Q: What does r2SCAN+rVV10 give for the band of the O-H stretch of hydrogen-bonded OH bonded to Hf and Si (one mode per cell) at the reacting site after the step O-SiMe3* + HfCl4 → O-HfCl3* + SiMe3Cl (earlier: SiMe3(NMe2) binds at O-H and loses NMe2 as HNMe2) on (101)-oriented alpha-cristobalite SiO2 with 4.9 Q3 Si-OH surface sites per nm² (computational cell 1.6 nm² in area) (remark: the product may have lower forms)?
A: The mean length of the stretching bonds is 0.978 Å, the Cartesian force constant between the bond's two atoms (along the bond) is 42.9 eV/Å² and the hydrogen-bond length from H to O is 2.14 Å.